Simulation summary

formula & case & theory & remark & average Ge-O back-bond ICOHP before surface modification (bonds that stay intact, surface Ge that receives 1 added F) [eV] & post-modification mean ICOHP of surviving back bonds to O at surface Ge bonded to 1 added F [eV] \\
\hline
pristine rutile GeO2(110) after substitution of 2 F for each of 8.4 O/nm² & A = 1.07 nm² per surface cell & r2SCAN+rVV10 & from a provisional projection; sensitive to the slab's thickness & -5.66 & -5.81 \\